When Mg4SnGeO8 (F-43m) is calculated with AM05, the calculated band gap is 2.74 eV.

We ran HISS on tetragonal francium magnesium fluoride Fr2MgF4 (I4/mmm) and found that its calculated band gap is 8.28 eV.

When Lu4S3O4 (Amm2) is calculated with r²SCAN, the formation energy per atom is -3.13 eV atom⁻¹.

We ran HSEsol on the (11-20) surface of Sc6BiO12 (R-3) (9.4 Å film) and found that its DOS within ~0.2 eV of EF is 0.408 states/eV per atom.

When tetragonal strontium calcium oxide Sr4CaO5(110) surface (I4/m) (11.3 Å slab) is calculated with HISS, the calculated direct gap Eg,dir is 3.874 eV.

When FeC6Sn2N6 (P-3) is calculated with TM, the electron effective mass is 1.86 mₑ.

We ran GGA-PBEsol on cubic Sc-Rh compound ScRh3(111) surface (Pm-3m) (6.7 Å slab) and found that its E_vac − EF is 4.50 eV.

We ran HSE on cubic potassium sodium zinc fluoride K2NaZnF6(110) surface (Fm-3m) (5.9 Å slab) and found that its calculated band gap is 0.00 eV.

We ran r²SCAN on a two-dimensional structure of monoclinic MnTe2S6 (C2/m) (1 ML) and found that its net magnetization is 0.33 μ_B/atom.

When Ca3Zn2Cd2 (Immm) is calculated with GGA-PBEsol, the DOS within ~0.4 eV of EF is 0.664 states/eV per atom, the Voigt–Reuss–Hill shear modulus is 18.29 GPa, the E_VRH is 47.17 GPa, the maximum phonon frequency at Γ (simulation cell) is 195.8 1/cm, the ΔH_mix relative to Ca3Zn4 (Immm) and Ca3Cd4 (Immm) is -1.289 meV atom⁻¹ and the Poisson's ratio (Voigt–Reuss–Hill average) is 0.290.

When a two-dimensional structure of monoclinic indium selenide InSe2 (C2/m) (2-layer-thick film) is calculated with HSE06+D3, the cleavage energy Ecl is 0.25 J m-2.

We ran GGA-PBEsol on a (100)-oriented film of calcium iron carbide CaFeC (thickness ≈ 12 Å, indices referred to the ordered cell, Y substituted for the outermost Ca) and found that its DOS within ~0.2 eV of EF is 0.701 states/eV per atom.